{"formula": "monoclinic gallia", "case": "+3% biaxial strain in the (010) plane, other dimensions held", "xc": "vdW-DF-cx", "strain energy per atom [meV/atom]": 21.18, "average in-plane stress (tensile positive) [GPa]": 9.854}
{"formula": "NiPdGe", "sg": "P4/nmm, tetragonal", "case": "+1% uniaxial strain along [001]", "xc": "rMS-RPBEl", "density of states N(E) averaged over approximately E_F ± 0.2 eV [states/eV per atom]": 0.176, "strain energy per atom [meV/atom]": 0.913, "uniaxial stress (tension positive) [GPa]": 1.871}